Computed values

When the (001) surface plane of Y11Ag4In9 (#65) is calculated with r2SCAN meta-GGA, the E_surf is 1.2 J/m2.
We ran r2SCAN meta-GGA on the (013) surface plane of LaNi5Ge2 (#71) (spin-unpolarized) and found that its E_surf is 1.4 J/m2.
When the (20-1) surface plane of Cs2K2Cd3O5 (#2) is calculated with r2SCAN meta-GGA, the E_surf is 0.5 J/m2.
When the (100) surface plane of Ti3W2O12 (#60) is calculated with r2SCAN meta-GGA, the E_surf is 0.7 J/m2.
When the (101) surface of CuBe2GaSe4 (I-42m) is calculated with r2SCAN+rVV10, the E_surf is 0.7 J/m2.
When the (30-31) surface of Ni3Sn-type La3Al (P63/mmc) is calculated with r2SCAN meta-GGA, the E_surf is 0.8 J/m2.
We ran r2SCAN meta-GGA on the (20-21) surface plane of SrZn2As2 (#164) and found that its E_surf is 0.6 J/m2.
When the (100) surface plane of Sc6Te2S (#14) is calculated with r2SCAN meta-GGA, the E_surf is 0.9 J/m2.